DFT results

formula  space group  functional  formation energy from the elements [eV atom⁻¹]
Sc$_4$Ir$_3$  R$\bar{3}$m, No. 166  SOGGA11  -0.98